Calculated properties

| Compound | Space group | System | Method | Remark | Result |
|---|---|---|---|---|---|
| BiSb3STe5 | Pm, monoclinic | +1.2% uniaxial strain along [001] | r2SCAN+D3(BJ) | - | lowest ω_opt(Γ) (< 0 if imaginary) 33.27 cm-1 |
| AlLuY2O6 | R-3, rhombohedral | -1% biaxial strain in the (10-10) plane | r2SCAN meta-GGA | - | atomic volume 11.9 Å3/atom |
| SrMgZn2H4F4 | Cmmm | - | HSE06 hybrid DFT | - | E_form -1.59 eV atom⁻¹ |
| Co2PtNi5 | I4/mmm, tetragonal | - | EAM (force field) | - | transverse elastic wave velocity in the polycrystal 2.562 km s⁻¹; Debye temperature (elastic) 382.5 K |
| ZnPtAgTa | I-4m2, tetragonal | - | r2SCAN meta-GGA | - | atomic volume 15.9 Å3/atom |
| InGaSbN | P4/nmm | - | PET-MAD-S 1.6 (machine-learned potential) | doubtful: it relaxed to a cell whose proportions differ from the given one's by over 8% | atomic volume 19.6 Å3/atom |
| NaBrF2 | P6_3/mmc, hexagonal | at 8 GPa | r2SCAN meta-GGA | - | εs 4.9 |
| Zr2TaNb5S12 | P1 | - | PET-MAD-S 1.6 (machine-learned potential) | - | E_form -1.32 eV atom⁻¹ |
| Al3Ni4Hf | P4/mmm, tetragonal | - | r2SCAN meta-GGA | - | e-ph resistivity at 300 K (I ∥ ab) 20.45 μΩ cm; ρph(300 K) along c 22.27 μΩ cm; electron-phonon coupling constant λ 0.419; electron MFP at 300 K 5.697 nm |
| Ni3Sn-type Al3La | P6_3/mmc, hexagonal | - | DFT (PBEsol) | doubtful | electronic DOS in a window of about ±0.2 eV centered on the Fermi energy 0.321 states/eV per atom |
| Re5Ga | Cmmm | - | LAK | - | theoretical band gap 0.00 eV |
| La2CuPS5 | Ima2 | - | rev-vdW-DF2 | - | theoretical minimum vertical band gap 1.768 eV |
| VNbTaSi6 | P2, monoclinic | - | rev-vdW-DF2 | doubtful: it includes the strain energy of another functional's geometry | E_form -0.44 eV atom⁻¹ |
| SnAlCu4 | F-43m, cubic | - | DFT (PBEsol) | - | direction-averaged ωp 6.183 eV; bulk resistivity × MFP, directional mean 12.50 10⁻¹⁶ Ω m² |
| SrCa2LaRh | P4/mmm | - | r2SCAN meta-GGA | - | electronic DOS in a window of about ±0.2 eV centered on the Fermi energy 0.788 states/eV per atom; direction-averaged ωp 2.891 eV; in-plane Drude plasma frequency 2.849 eV; ωp ∥ c 2.971 eV; bulk resistivity × MFP, directional mean 24.16 10⁻¹⁶ Ω m²; basal-plane ρλ 24.81 10⁻¹⁶ Ω m² |
| MoCdInF6 | P312 | - | vdW-DF-cx | without LO-TO splitting | maximum zone-center phonon frequency (no LO-TO splitting) 464 cm-1 |
| TlMn2AgTe4 | I-42m, tetragonal | - | DFT-LDA | - | atomic volume 30.7 Å3/atom |
| NbTaHf2Ge2 | Immm, orthorhombic | - | DFT-LDA | - | theoretical band gap 0.00 eV |
| Ta2Hf3Sc | P-62m, hexagonal | - | rev-vdW-DF2 | - | atomic volume 20.9 Å3/atom |
| ZnCo4Hf3 | R-3m, rhombohedral | - | HSE06 hybrid DFT | - | electronic DOS in a window of about ±0.2 eV centered on the Fermi energy 0.488 states/eV per atom; spin polarization near the Fermi level -9.12 %; max. atomic spin moment ms 1.583 μB |
| diamond cubic Sn | - | +2% biaxial strain in the (111) plane | r2SCAN+SOC | - | electronic DOS in a window of about ±0.2 eV centered on the Fermi energy 0.053 states/eV per atom |
| MgAs2P2 | P2_1/c, monoclinic | - | PET-MAD-S 1.6+D3(BJ) (machine-learned potential) | - | atomic volume 21.0 Å3/atom |
| AlNbO4 | F-43m | - | r2SCAN meta-GGA | doubtful | harmonic average of the effective mass of holes over crystal directions 2.323 m_0 |
| ZnYPO | R-3m, rhombohedral | - | r2SCAN+rVV10 | - | atomic volume 16.3 Å3/atom |